| Formula | Symmetry | Theory | Formation energy [eV/atom] |
|---|---|---|---|
| Ag2GeSiTe4 | Fmm2, No. 42 | DFT-HSE06 | -0.09 |
| HfLa2O6Sr | R3, No. 146 | DFT-r2SCAN | -3.59 |
| LaLu3Co4Si4 | I4mm | PET-OMat-S (machine-learned potential) | -0.71 |
| AsBa4Br4Cl | Immm, No. 71 | PET-OMat-S (machine-learned potential) | -2.12 |